DFT results

PBEsol predicts that MnFePtNi<sub>5</sub> in Pmmm, #47 has a density of states within about 0.4 eV of the Fermi level of 0.852 states/eV per atom, a spin polarisation near the Fermi level of -17.66 % and a largest spin moment on one atom of 3.322 μB.

SOGGA predicts that ScPd4Ga2Al in R-3m (remark: doubtful: it includes the strain energy of another functional's geometry) has a formation energy of -0.8 eV per atom.

SevenNet-l3i5 (machine-learned potential) predicts that a La<sub>Eu</sub> center in melilite-type Eu<sub>2</sub>MgSi<sub>2</sub>O<sub>7</sub> (site fraction 1/8) has a substitution energy of 0.0 eV.

TASK gives Mg2SeTe in R-3m a hole mass (harmonic mean over directions) of 0.379 m_e.

rev-vdW-DF2 predicts that an Au<sub>Ag</sub> center in Sr<sub>2</sub>YAg<sub>2</sub> in P4/mbm, #127 (site fraction 1/12) has a density of states within about 0.4 eV of the Fermi level of 0.887 states/eV per atom.

PBEsol gives the (100) surface of Cs2Te3 in Immm (6.6 Å film) a surface energy of 0.4 J/m².

v2-sregTM predicts that the (110) surface of HfCu2 in I4/mmm (9.2 Å film) has a work function of 4.4 eV.

PBEsol gives the (110) face of Ca<sub>5</sub>Pd<sub>4</sub>Ag in P4/mmm, #123 (d<sub>slab</sub> = 5.0 Å) a density of states within about 0.2 eV of the Fermi level of 0.414 states/eV per atom.

OFR2 gives a neutral Va<sub>P</sub> center in Ca<sub>2</sub>Rh<sub>3</sub>P in R-3m, #166 (24 atoms per supercell, pure elements as reference) a formation energy of 3.9 eV.

PET-OMat-S (machine-learned potential) predicts that Sr4CdInAg8Ga6 in I-42m has a volume of 23 Å³ per atom.

HSE12 gives La14YAl in P4/mmm a density of states within about 0.4 eV of the Fermi level of 1.104 states/eV per atom.

BEEF-vdW predicts that Sc6ZnTe2 in P-62m has a calculated band gap of 0.0 eV.

PBEsol gives the (001) face of gadolinium scandate in P2<sub>1</sub>/m, #11 (d<sub>slab</sub> = 12.0 Å) a surface energy of 0.8 J/m².

r2SCAN predicts that the (101) surface of Mn2Co4Ga2C in I4/mmm (8.4 Å film) (remark: doubtful) has a surface energy of 2.0 J/m².

LDA predicts that Rh<sub>4</sub>PdGa<sub>5</sub> in P4/mmm, #123 (remark: doubtful: it includes the strain energy of another functional's geometry) has a formation energy of -0.6 eV per atom.

PBEsol predicts that a Bi<sub>Te</sub> center (next to 4 Zn) in Mg<sub>2</sub>Zn<sub>4</sub>Se<sub>3</sub>Te<sub>3</sub> in Cm, #8 (site fraction 1/9) (remark: doubtful) has a substitution energy of 1.9 eV.